Calculated properties

We ran r2SCAN+rVV10 with HSE06 band edges on R-3c Al2O3(0001) on P212121 BaSiO3(001) and found that its valence band offset E_v(film) − E_v(substrate) is -0.152 eV and its conduction band offset E_c(film) − E_c(substrate) is 1.58 eV.

We ran r2SCAN+rVV10 with HSE06 band edges on Fm-3m BaTe(100) on Pnma Sr2Ge(100) and found that its valence band offset E_v(film) − E_v(substrate) is -1.76 eV and its conduction band offset E_c(film) − E_c(substrate) is -0.496 eV.

We ran r2SCAN+rVV10 with HSE06 band edges on F-43m ZnS(110) on Pa-3 RuTe2(110) and found that its valence band offset E_v(film) − E_v(substrate) is -0.668 eV and its conduction band offset E_c(film) − E_c(substrate) is 2.03 eV.

When monoclinic lead sesquioxide (100)/orthorhombic lead zirconate (100), fit 3 is calculated with r2SCAN+rVV10 with HSE06 band edges, the valence band offset E_v(film) − E_v(substrate) is -0.982 eV and the conduction band offset E_c(film) − E_c(substrate) is -2.53 eV.